DFT results

NbMoN2 in P-3m1, -4.5% uniaxial strain along [0001]
functional: rSCAN
calculated electronic band gap: 0.00 eV

KLaZr2O6 in No. 123
functional: MACE-MPA-0 (machine-learned potential)
wavenumber of the lowest-lying optical phonon at the Brillouin zone centre (negative if imaginary): -95.95 1/cm